formula  space group  functional  remark  mixing enthalpy with respect to R-3m Nb2CSe2 and R-3m Ta2CSe2 [meV per atom]
TaNb5C3Se6  Cm  r2SCAN-L  doubtful: it includes the strain energy of another functional's geometry  -2.152